Simulation summary

[r²SCAN] Ba2LiAg3Al4 in P-4m2: atomic volume = 23.7 Å³ per atom
[SevenNet-l3i5 (machine-learned potential)] ordered Hf1.5Zr0.5C in Pm: formation energy from the elements = -0.73 eV/atom
[r²SCAN] GaAl6Sb4As3 in R3m, (0001) in-plane biaxial strain of +1.5%: ΔE vs. the undeformed cell = 4.955 meV per atom, average in-plane stress (tensile positive) = 1.968 GPa
[LDA] InAl3N2As2 in Cmm2 (remark: doubtful: it includes the strain energy of another functional's geometry): formation energy from the elements = -0.54 eV/atom
[r²SCAN] Ru2Co3PtAl2 in Pmmm: crystal density = 10.51 g cm⁻³, mean nearest-neighbour (NN) spacing = 2.528 Å, cell parameter a = 3.626 Å, b = 3.777 Å, unit-cell edge length c = 7.244 Å, average distance from the Ru site to its 12 nearest neighbors = 2.599 Å
[PET-OMat-S (machine-learned potential)] Ti2Co3Rh3 in R-3m: formation energy from the elements = -0.42 eV/atom
[PET-OMat-S (machine-learned potential)] ordered Ba0.5Sr0.5Cl2 in P4/mmm: atomic volume = 31.5 Å³ per atom
[HSE06+D3(BJ)] TaTi2Se6 in C2/m, on the lattice of TaSn2Se6: magnetization M = 0.10 μB/atom
[PBEsol] AgAlTe2 (silver aluminum ditelluride) in Amm2 (remark: without LO-TO splitting): top zone-centre optical mode = 338 cm^-1
[r2SCAN+D3(BJ)] C4H12Br6O4Ta2 in P-1 (remark: without LO-TO splitting): top zone-centre optical mode = 3169 cm^-1
[MACE-MPA-0 (machine-learned potential)] Sn2SiSe3S in Cm, Cm order with 33% unlike pairs: atomic volume = 30.8 Å³ per atom
[optPBE-vdW] TaCo2 in Fd-3m: average DOS within approximately ±0.2 eV of the Fermi level = 1.462 states/eV per atom, spin polarization near the Fermi level = -16.25 %, maximum local spin moment = 0.294 Bohr magnetons
[r²SCAN] Ge3Si2C in P3m1, (10-10) in-plane biaxial strain of +2%: unit-cell edge length c = 18.86 Å, crystal density = 4.225 g cm⁻³, mean nearest-neighbour (NN) spacing = 2.199 Å, shortest center-to-vertex distance in the Ge coordination polyhedron = 2.043 Å, longest Ge bond length in the first coordination shell = 2.514 Å, relative change in the (10-10) interplanar spacing = -1.015 %
[PET-OMat-S (machine-learned potential)] Nb3Ru4Cu in I4/mmm: atomic volume = 15.4 Å³ per atom
[PBE0] rock-salt BaO in Fm-3m: atomic volume = 21.1 Å³ per atom
[optB86b-vdW] V4WC4N in R-3m: atomic volume = 9.2 Å³ per atom
[PBEsol] LaIn2BiTe4 in P2/m: atomic volume = 33.6 Å³ per atom
[r²SCAN] CdSiN2 in I-42d, biaxially strained by +2.4% in the (001) plane, cell otherwise fixed: ΔE vs. the undeformed cell = 16.98 meV per atom, average in-plane stress (tensile positive) = 9.381 GPa
[PBEsol] CsYMnCl6 in P-31m (remark: doubtful): effective mass of electrons = 2.39 m₀
[PBEsol] 4H-zinc monoselenide, P63mc (form 2) before relaxation: energy relative to the P63mc (form 1) phase = 0.920 meV per atom
[LDA] Li2ZnGeTe4 in I-42m (remark: doubtful: it includes the strain energy of another functional's geometry): formation energy from the elements = -0.44 eV/atom
[OFR2] Co2Cu4AgPt in Pmm2 (remark: doubtful: it includes the strain energy of another functional's geometry): formation energy from the elements = 0.12 eV/atom
[PET-OMat-S (machine-learned potential)] WCo2Ni2Al5 in R3m: B_0 = 162 GPa
[r²SCAN] CsB3S5 in P1, -1.5% uniaxial strain along [100]: effective mass of electrons = 1.08 m₀